Computed values

## BaCoIrAs2 (space group I-4m2)
DFT-r2SCAN results
average Bader volume of Ba: 26.2 Å3
average Bader volume of Co: 13.0 Å3
average Bader volume of Ir: 21.4 Å3
average Bader volume of As: 22.2 Å3

## orthorhombic TlCaVF6 (space group Imma)
r²SCAN+U results
net magnetic moment μ: 0.22 μB per atom